First-principles data

Q: What does vdW-DF-C09 give for ordered WS0.5Se1.5 in P3m1?
A: The hole mass (harmonic mean over directions) is 0.786 m_e.

Q: What does DFT (PBE) give for ordered Hf0.25Zr0.75O2 in Amm2 (remark: doubtful)?
A: The hole mass (harmonic mean over directions) is 1.579 m_e.

Q: What does DFT (PBE) give for LuAlLa2O6 in Pm (+1.6% biaxial strain in the (001) plane) (remark: doubtful)?
A: The hole mass (harmonic mean over directions) is 2.259 m_e.

Q: What does r2SCAN meta-GGA give for GeSSe in P1?
A: The hole mass (harmonic mean over directions) is 0.479 m_e.

Task: estimate the DFT (PBEsol) result for GeSc2Se2Te2 in C2 (C2 order) (remark: doubtful: the gap is so narrow that the bands may be inverted).
Answer: hole mass (harmonic mean over directions) 0.271 m_e

Q: What does AM05 give for InSc2YN4 in P2/m?
A: The hole mass (harmonic mean over directions) is 0.397 m_e.

Task: estimate the GFN1-xTB (tight binding) result for 15R-SiC in R3m (-0.5% biaxial strain in the (0001) plane).
Answer: hole mass (harmonic mean over directions) 1.021 m_e, energy relative to the unstrained cell 0.873 meV/atom and mean in-plane stress, positive in tension -2.495 GPa
In experiments on unstrained SiC (6H, P63mc), the hole mass is 1 m_e.

Task: estimate the rSCAN result for Zr2Pb4Sb2O13 in Imm2 (-2.4% uniaxial strain along [100]) (remark: doubtful).
Answer: hole mass (harmonic mean over directions) 0.962 m_e